Computed values

We ran r2SCAN on SmPt3B in P4mm and found that its formation energy per atom is -1.00 eV/atom.